Simulation summary

* atomic F adsorbed on Mo(110), with half a layer of O in threefold hollows (2×1), surface concentration 0.89E14 cm-2: r2SCAN+rVV10 length of the shortest adsorbate-to-surface F-Mo bond 2.10 angstrom